compound & symmetry & case & method & result \\
\hline
Ge2BiSb3Te8 & Pm & +1% biaxial strain in the (001) plane & rev-vdW-DF2 & unit-cell parameter a 7.531 angstrom; lattice parameter b 4.337 angstrom; lattice constant c 13.89 angstrom; density 6.477 g/cm³; mean distance to the closest neighbouring atom 2.994 angstrom; minimum first-shell distance around Ge 2.858 angstrom \\
CuAu-ordered AlGaAs2 & P-4m2 & - & LDA & unit-cell parameter a 3.974 angstrom; lattice constant c 5.612 angstrom; density 4.620 g/cm³; mean distance to the closest neighbouring atom 2.432 angstrom \\